First-principles data

Calculations on BiCrO3 [R3c] with r²SCAN yield a magnetic moment per atom of 0.00 Bohr magnetons per atom. Experiment gives BiCrO3 (C2/c) a saturation moment per atom of 0.01 μB (in a saturating field, approximate weak net moment of antiferromagnet, below 120 K).
Calculations on LaZn<sub>2</sub>Al<sub>2</sub> [I4/mmm] with r2SCAN-L yield a D(E) averaged from about 0.2 eV below to about 0.2 eV above E<sub>F</sub> of 0.301 states/eV per atom.
Calculations on MgZn<sub>7</sub>S<sub>4</sub>Se<sub>4</sub> [P3m1] with r²SCAN yield a directional harmonic mean hole mass ⟨1/m<sub>h</sub>*⟩⁻¹ of 0.485 mₑ.
With PBEsol, we obtain for Cu2Sb-type manganese aluminum germanide (+2% biaxial strain in the (110) plane) (remark: without LO-TO splitting) a highest optical phonon frequency at Γ of 313 1/cm.
With PBEsol, we obtain for BaCaBeSb<sub>2</sub> [Cmc2<sub>1</sub>] (+0.8% biaxial strain in the (100) plane) a lowest zone-centre optic mode frequency (negative when imaginary) of 53.85 1/cm.
Calculations on ordered Ti<sub>2</sub>In<sub>0.5</sub>Al<sub>0.5</sub> [P-6m2] with r²SCAN yield a D(E) averaged from about 0.2 eV below to about 0.2 eV above E<sub>F</sub> of 1.065 states/eV per atom, a Drude ħω_p (rms average over x, y and z) of 2.600 eV, an in-plane Drude plasma frequency of 2.410 eV, an unscreened plasma frequency along c of 2.944 eV, a ⟨ρλ⟩ (orientational average) of 15.65 10⁻¹⁶ Ω m² and an in-plane ρλ product of 18.33 10⁻¹⁶ Ω m².
Calculations on LuMgNO [P4/mmm] (+3% biaxial strain in the (110) plane) with r²SCAN yield a volume per atom of 12.4 Å³/atom.
Calculations on Ca<sub>2</sub>MgPAs [Cmc2<sub>1</sub>] (+2.4% biaxial strain in the (010) plane) with PBEsol yield a computed minimum vertical band gap of 1.393 eV.